Ba$_{2}$Y(BO$_{3}$)$_{2}$Cl (P2$_{1}$/m) / DFT (r2SCAN) / hydrostatic bulk modulus: 70.8 GPa
YbMo$_{6}$Se$_{8}$ (R$\bar{3}$) / DFT (r2SCAN) / hydrostatic bulk modulus: 63.0 GPa
Cs$_{2}$Ba$_{2}$(CO$_{3}$)$_{3}$ (I2$_{1}$3) / DFT (r2SCAN) / hydrostatic bulk modulus: 40.9 GPa
K$_{2}$Zr(NH$_{2}$)$_{6}$ (R$\bar{3}$c) / DFT (r2SCAN) / hydrostatic bulk modulus: 24.5 GPa
G-type La$_{2}$Si$_{2}$O$_{7}$ / DFT (r2SCAN) / hydrostatic bulk modulus: 86.2 GPa
Sr$_{2}$La$_{2}$CuTi$_{3}$O$_{12}$ (P4/mmm) / DFT (r2SCAN) / hydrostatic bulk modulus: 130 GPa
KSc2F7 (Cmmm) / DFT (r2SCAN) / hydrostatic bulk modulus: 80.7 GPa
Ba$_{8}$Ca$_{3}$Nb$_{5}$O$_{24}$ (I4/mmm) / DFT (r2SCAN) / hydrostatic bulk modulus: 118 GPa
VCrP (Ima2) / DFT (r2SCAN) / hydrostatic bulk modulus: 153 GPa
BaLa2F8 (C2/m) / DFT (r2SCAN) / hydrostatic bulk modulus: 57.7 GPa
CoPd$_{4}$Pt$_{5}$ (P4/mmm) / DFT (r2SCAN) / hydrostatic bulk modulus: 222 GPa
AgAlGeSe$_{4}$ (I$\bar{4}$) / r2SCAN+rVV10 / hydrostatic bulk modulus: 37.0 GPa